Computed values

formula, symmetry, functional, Debye temperature from elastic constants [K]
In2Al3P2As3, Imm2, SevenNet-0 (machine-learned potential), 292.2
ordered Ba0.5Sr0.5Po, #123, r²SCAN, 159.6